compound & symmetry & case & method & remark & formation energy [eV per atom] & lab value \\
\hline
ZnSnS2 & Pmmm & - & r2SCAN & - & -0.5 & - \\
LaWO4 & I41/a & - & PBEsol & doubtful: a missing or small moment may come from starting with too little spin, or none & -2.7 & - \\
GaB5N4P2 & P-6m2 & - & r²SCAN+rVV10 & - & 0.1 & - \\
RbKHfCl6 & I-4 & - & PET-OMAD-S+D3(BJ) (machine-learned potential) & - & -2.1 & - \\
HfNbMo2N4 & P-3m1 & P-3m1 site ordering, fraction of unlike pairs = 0% & PET-OMat-S (machine-learned potential) & - & -0.8 & - \\
thiospinel copper thiochromite & - & relaxed from I41/amd & PBEsol & - & -0.7 & - \\
Fe2CoMn3Ni2 & R3m & - & r2SCAN & doubtful & 0.1 & - \\
Al2H2FBr3 & P3m1 & - & LDA & doubtful: it includes the strain energy of another functional's geometry & -1.0 & - \\
Cs2BaPb2Te4 & C2/m & - & PET-OMat-S (machine-learned potential) & - & -0.9 & - \\
MgHfO3 (magnesium hafnate) & P4mm & - & MS2 & - & -3.0 & - \\
Y8C2BiPb3 & Amm2 & - & r2SCAN & - & -0.8 & - \\
Ca3SeO6 & R-3 & - & RPA@r²SCAN & - & -2.4 & - \\
Ti5Al4 & I4/mmm & - & MACE-MPA-0 (machine-learned potential) & - & -0.3 & - \\
CaZn2O3 & Pmmn & - & r2SCAN & - & -2.1 & - \\
HfZr3Sb2P2 & P3m1 & - & LDA & doubtful: it includes the strain energy of another functional's geometry & -1.2 & - \\
Rb2CaCl2I2 & I4/mmm & - & PET-MAD-S 1.6 (machine-learned potential) & - & -2.3 & - \\
Ba2C3 & Pnnm & - & MACE-MPA-0 (machine-learned potential) & doubtful & 0.0 & - \\
LiLa2AgO2Te2 & P-4m2 & - & r2SCAN & - & -2.4 & - \\
TiAlO3 & Pnma & - & MACE-MPA-0 (machine-learned potential) & - & -3.0 & - \\
Ni4Au3 & I4/mmm & - & HSE06 & doubtful: it includes the strain energy of another functional's geometry & 0.0 & - \\
CaScPb6 & P4/mmm & - & PBEsol & - & -0.3 & - \\
TiTaO4 & P2_1/c & - & r2SCAN & - & -3.2 & - \\
TiO (titanium(II) oxide) & Fm-3m & - & HSE06 & doubtful: it includes the strain energy of another functional's geometry & -2.3 & formation enthalpy = -519.7 kJ/mol (cubic, 298 K) \\
MnNi7 & P-6m2 & - & PBEsol & - & 0.0 & - \\